Computed values

Ga7AlP2Sb6 (R3m)
functional: MS0
remark: doubtful: it includes the strain energy of another functional's geometry
formation energy: -0.18 eV/atom

Au2SnSb (Imma)
functional: r²SCAN
volume: 23.1 Å³/atom

YAgO3 (R-3c)
functional: PBEsol
lowest optical phonon at the zone centre (negative if imaginary): -143.9 cm⁻¹
refractive index at 589 nm: 2.036
refractive index at 193 nm: 2.206
extinction coefficient at 193 nm: 1.241

Ta3Nb4 (R3m), fixed Ta3Mo4 cell
functional: r²SCAN
density of states within about 0.2 eV of the Fermi level: 1.262 states/eV per atom